formula  system  functional  isotropic ¹³C hyperfine coupling constant [MHz]  anisotropic ¹³C HFC A_aniso (A∥ = A_iso + 2A_aniso) [MHz]  N↑ − N↓ in the atom's Voronoi cell [electrons]
4H-silicon carbide  iron replacing silicon (Fe_Si), 4H polytype, charge 0, spin 2, on the hexagonal site of Si, about Cs symmetry, nucleus: C with 3 Si at 1.86 Å and 1 Fe at 1.98 Å, 1.98 Å from the atom with the most spin  DD-PBE0 on HSE06 geometries  7.21  3.84  0.165